Computed values

In experiments on unstrained Ag2O (Pn-3m), the band gap is 1.2 eV (approximate value). With B3LYP, we obtain for cubic silver oxide ((001) plane strained biaxially by -2.4%) a calculated band gap of 1.51 eV.
Calculations on CdZnTe2 in Pmm2 (+1.5% biaxial strain in the (001) plane) with PBE yield a calculated band gap of 0.71 eV.
Calculations on Tl8C4Te2SeS in R3m (-1% biaxial strain in the (11-20) plane) with PBE+D4 yield a calculated band gap of 0.00 eV.
Calculations on InAlO3 in I4/mcm with SCAN yield a calculated band gap of 1.14 eV.
Calculations on orthorhombic Pb2HfTiO6 in No. 25 with GW (G₀W₀@PBE) yield a calculated band gap of 3.58 eV.
With HSE06@PBE, we obtain for SnGe4SiN8 in R3m a calculated band gap of 3.21 eV.
With HSE06@PBE, we obtain for monoclinic KNaH4N2 in No. 6 (under 1.5 GPa pressure) a calculated band gap of 3.34 eV.
Calculations on orthorhombic YScAlN3 in No. 44 with SCAN yield a calculated band gap of 0.97 eV.
With HSE06@PBE, we obtain for tetragonal potassium niobate (+2.25% biaxial strain parallel to (001), zero out-of-plane strain) a calculated band gap of 3.37 eV.
Calculations on rhombohedral TiWVC2 in No. 160 ((0001) plane strained biaxially by +1.2%) with LDA yield a calculated band gap of 0.00 eV.
Calculations on monoclinic IrNi3Si4 in No. 6 ((100) plane strained biaxially by -1%) with PBE yield a calculated band gap of 0.00 eV.
Calculations on an isolated sheet of HfZrSe4 (uniaxially strained by -1.5% along a shortest lattice vector) with PBEsol yield a calculated band gap of 0.21 eV.